## monoclinic AgMoO$_6$P (No. 14), silver self-interstitial ($\mathrm{Ag_{i}}$)
r2SCAN with HSE06 band edges results
remark: further charges may be stable
(0/+1) CTL above the VBM: 2.53 eV
(0/+1) CTL below the CBM: 0.83 eV

## tetragonal Hf$_3$GeO$_8$ (No. 121), fluorine incorporated on the oxygen sublattice (FO), most favourable growth environment for this defect, position 8i, (x, y, z) = (0.2, 0.2, 0.16)
r2SCAN with HSE06 band edges results
remark: further charges may be stable
E$_{form}$ (E$_F$ at midgap): 0.30 eV

## beta-TeO$_3$, lithium interstitial defect ($\mathrm{Li_{i}}$)
DD-RSH-CAM results
(0/+1) CTL above the VBM: 4.02 eV
(0/+1) CTL below the CBM: 0.04 eV

## monoclinic RbBS$_3$ (No. 14), phosphorus incorporated on the sulfur sublattice (PS), 4e site at (0.43, 0.68, 0.67), most favorable growth conditions for the defect
r2SCAN with HSE06 band edges results
E$_f$(q = +1, E$_F$ = E$_{VBM}$): 1.35 eV
E$_f$(q = 0, E$_F$ = E$_{VBM}$): 2.21 eV
E$_f$(q = -1, E$_F$ = E$_{VBM}$): 3.51 eV

## diamond cubic Si, iron-zinc pair ($\mathrm{Fe_{i}}$–$\mathrm{Zn_{Si}}$)
DFT (r2SCAN) results
(-1/0) CTL above the VBM: 0.49 eV

## monoclinic lithium praseodymium oxide LiPrO$_2$ (No. 14), hydrogen interstitial defect ($\mathrm{H_{i}}$)
r2SCAN with HSE06 band edges results
remark: 4f levels left out
(-1/+1) CTL above the VBM: 3.26 eV
(-1/+1) CTL below the CBM: 1.70 eV

## gallium arsenide GaAs, $\mathrm{Br_{i}}$ migration, zinc-blende, +1 charge state
RPA+ on r2SCAN's orbitals results
remark: not checked against measurements
migration energy barrier for 3D percolation: 1.12 eV

## cubic ordered GaAs$_{0.25}$P$_{0.75}$ (No. 215)
r2SCAN with HSE06 band edges results
p-type pinning level above the valence band edge: -0.71 eV
n-type pinning energy below the conduction band minimum: -0.24 eV